Calculated properties

Al1 Cu3 (space group Pmmn), added Al atom, on the Cu sublattice, displacing the host Cu, axes chosen with a < b / r2SCAN + defect scattering theory (remark: not checked against measurements; may not be converged with the cell's size; a host atom left its site as it relaxed; may depend on the cell's size; another form has nearly the same energy) / Δρ0,avg/c in the dilute limit: 8.69 μΩ cm per at.% / residual resistivity increase per at.% of defects along [100], dilute limit: 6.45 μΩ cm per at.% / dilute-limit defect resistivity per at.% for current along b: 11.2 μΩ cm per at.% / out-of-plane (c-axis) residual resistivity per at.%, dilute limit: 8.42 μΩ cm per at.%
otherwise H-covered Ge(001)-2×1, reaction CH2CH(CH3)2* → H* + CH2C(CH3)2(g) (β-hydride elimination; the group's β H atom goes to the Ge atom that bore the alkyl) at the two atoms of one dimer (Ge-CH2CH(CH3)2 and Ge-H), 2.56 nm² cell / HSE06-D3(BJ)//r2SCAN+rVV10 with a ωB97M-V cluster correction (remark: not checked against measurements) / ΔE‡: 3.31 eV / reverse barrier height with respect to the products in their adsorbed state: 2.20 eV
galena (lead sulphide), In_Pb defect, using elemental reference phases for the atomic chemical potentials / rev-vdW-DF2 with HSE06 band edges (remark: not checked against measurements) / energy of defect formation with the Fermi level at the gap centre: 0.30 eV / equilibrium charge state for a mid-gap Fermi level: 1 e
clean NiAl(110), ordered monolayer of the phosphonic acid C11H23O3P (R-PO(OH)2 → RPO3H* + ½ H2, R = undec-10-enyl), 4.33 molecules/nm², 1 per cell / rev-vdW-DF2 / number of gauche dihedrals in the tail chains: 0 per cell / average number of bonds to the surface: 2 per molecule / average length of the bonds between the molecule's oxygen and surface aluminum: 1.90 Å
Pt_2 cluster on the hydroxylated (1̄11) surface of monoclinic HfO₂ with 2.3 nm⁻² terminal OH and 2.3 nm⁻² bridging OH / r2SCAN+rVV10 (remark: this method missed its lab check; reactions weren't searched for, so a lower one may exist) / relative energy of the surface-bond-cleaving geometry versus the lowest-lying intact geometry: -0.09 eV
dissociation step N₂H₄(ad) → 2 NH₂(ad) on Rh(211) initially covered with 1.7 × 10¹⁴ acac per cm², 1.78 nm² cell, acac: acetylacetonate / optB88-vdW//rev-vdW-DF2 (remark: the same calculation in rev-vdW-DF2 missed its lab check on clean surfaces' barriers; the clean surface's cell may differ in width) / change in apparent activation energy relative to the clean surface, both measured from the gas phase: 0.03 eV
S/Cu(110) at a coverage of 8.4 atoms/nm², recoil ejection of S from the surface, 0.72 nm² slab at 0 K, outermost S with 4 bonds to substrate Cu, launched at 6.292 eV along the outward normal, single run / r2SCAN molecular dynamics / atomic-sphere magnetic moment of the S at t = 96.49 fs: 0.93 Bohr magnetons / atomic-sphere magnetic moment of the S at t = 133.91 fs: 1.02 Bohr magnetons
F-terminated Si(100)-(2×1) (one F per dimer atom), Al atom (bonded to O and 2 C, and to F of the surface) of intact adsorbed AlMe2(OiPr), coverage = 0.85/nm2 / PBEsol ΔSCF on r2SCAN+rVV10 geometries (remark: not checked against measurements; at best metastable, as a reacted form is lower) / ΔBE(Al 2p3/2) vs. Al bonded to O and 2 C in AlMe2(OiPr) gas: 0.75 eV
an extra He atom in amorphous Ti35Si22N43, mean over cells, without zero-point energy / PBEsol on rescaled r2SCAN geometries (remark: not checked against measurements; the glass itself settled at a site, which makes this unsure; a most stable site has a host atom moved to another place, and a lower one may have been missed; a lowest site has an imaginary mode, so a lower one may exist; for H in metallic glasses such barriers are mostly above the measured ones; a learned potential made the glass) / diffusion activation energy ED: 2.15 eV
antipolar orthorhombic (Pbca) HfO2 with Sc on 6.25% of the cation sites and P on 6.25% of the cation sites, stress-free, one quasi-random Hf28Sc2P2O64 cell / r2SCAN+rVV10 / average volume per cation: 32.96 Å3
hexagonal germanium oxide, F_O-Hᵢ pair, charge +1, spin 1/2, about C1 symmetry, nucleus: O with 2 Ge at 1.75 to 1.76 Å, 1.76 Å from the atom with the most spin / r2SCAN on HSE06 geometries (remark: this charge is never the stable one) / ¹⁷O quadrupolar coupling constant CQ: -6.50 MHz / Voronoi atomic spin population ρ: 0.110 electrons
m-HfO₂(001) on a-SiO₂, O vacancy (charge -1; spin moment 1 μB; 0.6 Å into the amorphous SiO2 from the interface; nearest its centre are Si at 1.3 Å, Hf at 2.0 Å and O at 2.3 Å) in a stack / PBEsol on HSE06 geometries (remark: atoms' shifts narrowly missed their lab check; one small model of the interface) / initial-state contribution to the defect-induced O 1s binding-energy shift ΔEB of an individual atom 3.1 Å from the defect center (algebraically higher of 2 distinct shifts at that distance): -0.24 eV / defect-induced Si 2p core-level binding-energy shift without final-state effects, for an individual atom 3.3 Å from the defect centre: -0.30 eV / defect-induced Hf 4f core-level binding-energy shift without final-state effects, for an individual atom 3.4 Å from the defect centre: -0.43 eV / initial-state Si 2p BE shift due to the defect for the atom with the lower of 2 distinct values 3.5 Å from its center: -0.43 eV / initial-state contribution to the defect-induced Si 2p binding-energy shift ΔEB of an individual atom 3.5 Å from the defect center (algebraically higher of 2 distinct shifts at that distance): -0.36 eV
second intermediate in the aqueous cleavage of the Si-O bond of SiF3-OSn(OH)3 (a cluster model of a silicate of Sn) by water, 3 further explicit waters, in pure water, associative path; at this point: adduct / ωB97M-V/SMD//B3LYP-D4 / Si-O Wiberg bond order (bond to the leaving group): 0.76 / intrinsic atomic orbital partial charge on the central silicon atom: 1.98 e / IAO atomic charge on the departing O atom: -1.04 e
the reaction SiH4* + F* → SiH3* + HF* on Si-terminated MnP-type RhSi(011) (axes b < a < c) precovered with 10.1 F per nm², 1.58 nm² cell / RPBE//rev-vdW-DF2 (remark: the surface itself rearranges; the layer rearranges into a lower form than its reference; an adsorbed state may be short-lived; it may split as it lands; the layer has a lower arrangement that the search missed; the barrier may be too high, as the path starts above the reactants' lowest state; may include a further rebuilding of the surface) / activation barrier from reactants adsorbed at infinite separation: 2.76 eV
non-crystalline LaAlO₃, reaction Al-O + NH3 → Al-NH2 + H-O of one molecule with one Al-O bond, for cleavage of one typical 1.81 Å bond between the Al under attack (bound to 4 O) and the departing O (bound to 2 Al and 2 La, at 94°, 97° and 158° to that bond) / r2SCAN+rVV10 (remark: this method missed its lab check on reaction energies; a learned potential made the glass; other bonds change too; the search is unsure in glasses with a metal; the attacked bond doesn't fully break; the search may have missed a lower form) / net reaction energy E_rxn (reference: molecule in vacuum and empty glass matrix, negative values favorable): 2.00 eV
luzonite Ga₀.₇₅Al₀.₂₅As (space group P4̄3m), Pᵢ defect, ordered alloy, elemental reference states for all atomic chemical potentials / HSE06 (remark: a lower state may be missing; not checked against measurements) / energy of defect formation with the Fermi level at the gap centre: 3.30 eV / equilibrium charge state for a mid-gap Fermi level: 1 e / ΔEf(q = +1) with the Fermi energy at the VBM: 2.47 eV / ΔEf(q = 0) with the Fermi energy at the VBM: 3.32 eV / ΔEf(q = -1) with the Fermi energy at the VBM: 4.28 eV
an O vacancy near the interface of amorphous La2O3 on amorphous SiO2, 6.1 Å into the amorphous La2O3 from interface 1, at a site bonded to 4 La / HSE06 (remark: one site in one model; the glass itself may hold the carrier; includes a wider rearrangement of the stack; this method missed its lab check) / E(0/-1) − EV, with EV of amorphous La₂O₃: 3.94 eV / separation between the amorphous La₂O₃ conduction-band edge and the 0/-1 trap level, EC − Et: 0.78 eV / E(0/-1) − EV, with EV of amorphous SiO₂: 6.10 eV / separation between the amorphous SiO₂ conduction-band edge and the 0/-1 trap level, EC − Et: 1.37 eV
pristine RuAl(110), C atom (bonded to H, 2 C and Ru; C-C 1.42 to 1.43 Å, C-Ru 2.30 Å; one of 5 alike) of intact adsorbed RuCp2, coverage = 1.00/nm2 / PBEsol ΔSCF on r2SCAN+rVV10 geometries (remark: its lab check passed, but had no case like this; partly dissociated, with a bond stretched by over 18%; at best metastable, as a reacted form is lower) / BE(C 1s) relative to the Fermi edge with single-line experimental calibration: 284.69 eV
2H-MoS2 (P63/mmc) with O on 1% of the S sites (3.7×10²⁰ cm⁻³), bulk layered crystal, periodic array of neutral dopants, at the undoped r2SCAN+rVV10 lattice, no spin-orbit coupling / r2SCAN on r2SCAN+rVV10 geometries (remark: not checked against measurements) / CB group velocity divided by that of the pristine host, corrected for supercell folding and taken at the level one electron per impurity atom would reach: 0.97 / spectral weight of the unfolded conduction band at the level corresponding to one electron per dopant: 98 % / O character of the conduction band at the Fermi level corresponding to one electron per dopant: 0.2 % / host CB weight on the substitution site before doping (at EF for one electron per dopant): 0.3 %
single In adatom on suspended graphene with one C vacancy, biaxially stretched by 6% / rev-vdW-DF2 on r2SCAN+rVV10 geometries (remark: the same calculation in r2SCAN+rVV10 missed its lab check) / energy at the most stable site relative to an adatom on the pristine sheet: -2.28 eV / energy at the top of the pass-through path measured from the adatom state on the pristine monolayer: -1.74 eV
antipolar orthorhombic (Pbca) ZrO₂ doped with 6.25 cat.% Ga, charge-compensated by oxygen vacancies on 1.56% of the O sites, in-plane lattice fixed to the polar phase's (111) plane at 0% biaxial strain, most stable orientation of this phase, one Zr₃₀Ga₂O₆₃ special quasirandom structure / HSE06 on r2SCAN+rVV10 geometries (remark: not checked against measurements) / highest occupied level relative to that of the polar Pca2_1 film, aligned at the anions: -0.03 eV / E_CBM − E_CBM(polar Pca21 film), aligned at the anions: 0.05 eV
NH₂ adsorbed on fluorinated α-Al₂O₃(11̄02) with 8.2 terminal F and 8.2 bridging F per nm², adsorbed without dissociation, 0.82/nm² / r2SCAN+rVV10 (remark: the surface is metastable, as it has a lower form; a bond of the surface opens) / shortest interfacial N-Al bond, adsorbate N to substrate Al: 1.94 Å / largest adsorption-induced change in N-H bond length: -0.007 Å
aluminium nitride (AlN), Ge_Al-Ge_Al pair, charge +1, spin 1/2, about Cs symmetry, nucleus: Ge with 4 N at 1.94 to 2.20 Å, part of the defect and with the most spin / HSE06 (remark: this charge is never the stable one; the isotropic part lacks core polarization) / ⁷³Ge principal hyperfine coupling constant of smallest magnitude: -769 MHz / intermediate-magnitude principal value of the ⁷³Ge hyperfine tensor: -771 MHz / principal ⁷³Ge HFCC of greatest magnitude: -790 MHz
wurtzite ZnO (space group P63mc), Pt on Zn's site, neutral, 2 unpaired electrons, Pt relaxed off the site / PBEsol (remark: sensitive to a small gap between the defect's levels) / longitudinal spring constant between platinum and its nearest oxygen atom among the neighbors of its relaxed and initial positions: 9.6 eV/Å² / longitudinal force constant between Pt and the 2nd nearest of the O atoms neighboring it or its starting site: 8.9 eV/Å² / stretching constant k(Pt–O) for the 3rd–4th nearest O among atoms neighboring Pt or its starting site: 3.8 eV/Å²
H₂O₂(ads) → 2 OH(ads) on Co(0001) / r2SCAN+rVV10//rev-vdW-DF2 (remark: the same calculation in rev-vdW-DF2 missed its lab check; only an estimate, as no saddle converged) / forward activation barrier from the adsorbed reactant: 0.17 eV / energy of the activated complex relative to the reactant in the gas phase: -0.51 eV
gaseous InH2(OEt), name: ethoxodihydridoindium / binary-encounter-Bethe (BEB) theory on G0W0 levels//ωB97X-D3(BJ) (remark: not checked against measurements) / electron-impact total ionization cross section (TICS) at 70 eV: 12.9 Å² / electron-impact total ionization cross section (TICS) at 100 eV: 12.8 Å² / electron-impact total ionization cross section (TICS) at 200 eV: 10.5 Å² / electron-impact total ionization cross section (TICS) at 500 eV: 6.37 Å² / electron-impact total ionization cross section (TICS) at 1000 eV: 3.93 Å²
amorphous In-Ga oxide (In:Ga = 1:2), Ga atom (bonded to 4 O; 3.51 Å from the defect) at an O vacancy with one H 2.3 Å away (charge -1; as H on metal; the missing O was bonded to 1 In and 3 Ga; the metals nearest to the vacant site are Ga at 1.6 Å, Ga at 1.7 Å, Ga at 2.3 Å, In at 2.7 Å and Ga at 3.3 Å) / HSE06 on r2SCAN geometries (remark: such values missed their lab check; a learned potential made the glass; metals trap two of the electrons, and in HSE06 such forms are almost never as stable as charge +1) / NQCC C_Q for Ga-71: 27.0 MHz
hydroxylated α-cristobalite SiO₂(101) (single silanols, 4.9 OH/nm²), band of the bend of OH bonded to Si (mixed with the Si-O stretch of OH bonded to Si; the lower in wavenumber of 2 such; one mode per cell) at the reacting site after the step O-H* + SiMe3(OMe) → O-SiMe2(OMe)* + CH4, 1.6 nm² surface cell / r2SCAN+rVV10 (remark: not checked against measurements; the product may have lower forms) / IIR per cell (E ⊥ surface): 99 km/mol
pristine Ta(110), C atom (in C4H12NSi; bonded to 3 H and N; one of 2 alike) of reacted SiMe2(NMe2)2 (split into C4H12NSi (on Ta), C2H5N (on Ta) and H (on Ta)), coverage = 0.81/nm2 / r2SCAN+rVV10 (remark: other products may be lower) / distance from C to its nearest bonded H neighbour: 1.09 Å / C-H bond length (max): 1.10 Å / length of the C–N bond: 1.48 Å / height along the surface normal, measured from the adsorbate-free slab's topmost heavy atom: 3.3 Å
bilayer of a-Al₂O₃ on top of a-SiO₂, O vacancy with added 2 H (charge +2; 0.4 Å into the amorphous Al2O3 from the interface; nearest its centre are H at 0.7 Å, H at 1.4 Å and O at 1.8 Å) in a stack / PBEsol on HSE06 geometries (remark: atoms' shifts narrowly missed their lab check; one small model of the interface; includes a wider rearrangement of the stack) / defect-induced O 1s core-level binding-energy shift without final-state effects, for an individual atom 3.3 Å from the defect centre: 0.73 eV / defect-induced Si 2p core-level binding-energy shift without final-state effects, for an individual atom 3.4 Å from the defect centre: 1.30 eV / initial-state O 1s BE shift due to the defect for the atom with the lower of 2 distinct values 3.5 Å from its center: 1.46 eV / initial-state contribution to the defect-induced O 1s binding-energy shift ΔEB of an individual atom 3.5 Å from the defect center (algebraically higher of 2 distinct shifts at that distance): 1.75 eV / defect-induced O 1s core-level binding-energy shift without final-state effects, for an individual atom 3.6 Å from the defect centre: 1.10 eV / defect-induced Al 2p core-level binding-energy shift without final-state effects, for an individual atom 4.0 Å from the defect centre: 1.01 eV
one Sb adatom at the A step of Zn(0001), the step with a square microfacet / transition-state theory on RPBE with r2SCAN+rVV10's prefactor (remark: the same calculation in r2SCAN+rVV10 missed its lab check on barriers) / jump rate per path parallel to the step at its foot, 25 °C: 13000 s⁻¹ / jump rate per path parallel to the step at its foot, 100 °C: 600000 s⁻¹ / jump rate per path parallel to the step at its foot, 250 °C: 4.8e+07 s⁻¹ / jump rate per path parallel to the step at its foot, 400 °C: 5.5e+08 s⁻¹
In-Ga-Zn oxide (amorphous, 3:2:1 metal atomic ratio), O atom (bonded to 3 In and 1 Ga; 3.99 Å from the defect) at interstitial H (charge +1; as a hydroxyl; nearest metals Ga at 2.3 Å, Zn at 2.5 Å, Ga at 2.7 Å, In at 2.7 Å and Ga at 3.0 Å) / r2SCAN (remark: not checked against measurements; a learned potential made the glass; without the cell's charged background, about 0.2 eV higher per unit of positive charge; with the core hole its sign may differ) / initial-state O 1s core-level binding energy shift relative to the O average in the defect-free film: 0.40 eV / initial-state O 1s core-level binding energy shift relative to the same atom in the defect-free structure: 0.15 eV